compound, space group, method, remark, highest zone-center phonon [cm-1]
glaserite-type K3ScV2O8, -, PBEsol, without LO-TO splitting, 956
Li11TiAs5, Cm, r2SCAN, without LO-TO splitting, 488
Cd3MnTe4, Pmm2, r2SCAN, without LO-TO splitting, 184
TaMo2O6, P42/mnm, HSE06, without LO-TO splitting, 823
BaLu2O4, Pnma, r2SCAN0, without LO-TO splitting, 600
ZnAlAsS, Pmn21, r2SCANh, without LO-TO splitting, 415
Gd2ZnTiO6, P21/c, r2SCAN+U, without LO-TO splitting, 689
Ga2SiTe, I-42d, HSEsol, without LO-TO splitting, 417
Ca2AlTaO6, P21/c, r2SCANh, without LO-TO splitting, 865
Ba3La4O9, R3, PBE0, without LO-TO splitting, 601
BaZnGeSe4, Ama2, r2SCAN, without LO-TO splitting, 295
Li7W5O16, P1, r2SCAN+U+rVV10, without LO-TO splitting, 902
SrMg2Ga2N4, Cm, r2SCANh, without LO-TO splitting, 739
V2O3, C2/c, r2SCAN+U, without LO-TO splitting, 651
CaGd2O4, Pnma, r2SCAN, without LO-TO splitting, 620
Ba2ZnO2I2, C2/m, HSEsol, without LO-TO splitting, 671